strontium ruthenium iron germanide SrRuFeGe₂ (space group I-4m2, tetragonal), (100) surface plane, 6.1-Å-thick slab
functional: GGA-PBEsol
magnetic moment: 0.46 μ_B/atom

silver copper indium telluride AgCuIn₂Te₄ (space group I-42m, tetragonal), (100) surface plane, 12.6-Å-thick slab
functional: HSE
electron affinity: 4.74 eV

SnSi₂N₄ (space group Cc, monoclinic), neutral tin vacancy defect (VSn), 28-atom supercell
functional: GW (G₀W₀@r2SCAN)
remark: doubtful
theoretical widest band gap in the vicinity of the Fermi level: 1.316 eV

K₂Cu₂GeS₄ (space group P2/c, monoclinic), potassium-site calcium (CaK) (site 2 of 2), 1 in every 8 substituted
functional: r²SCAN
ΔE_sub: 0.07 eV

silver chromium aluminum sulfide AgCr₄AlS₈ (space group F-43m, cubic), neutral aluminum-on-chromium antisite (AlCr), 28-atom supercell
functional: r2SCAN+rVV10
remark: not the ground state
net spin magnetization integrated over the cell: 21 μ_B
maximum atom-resolved spin moment: 2.892 μ_B

Ta-Mn-Cr compound TaMn₂Cr₃ (space group Amm2, orthorhombic)
functional: PET-OMat-S (machine-learned potential)
compression modulus: 205 GPa

Mg-Au-Ag compound Mg₃Au₂Ag₂ (space group R-3m, rhombohedral)
functional: r²SCAN
a: 4.604 Å
cell length c: 20.27 Å
density ρ: 9.140 g/cm3
mean NN distance: 2.800 Å
minimum atomic pair distance r_min: 2.775 Å

Nb-Pd-Ag compound NbPd₁₄Ag (space group P4/mmm, tetragonal), neutral niobium-on-palladium antisite (NbPd) (site 5 of 5), 32-atom supercell
functional: r2SCAN+SOC
average DOS within approximately ±0.4 eV of the Fermi level: 0.761 states/eV per atom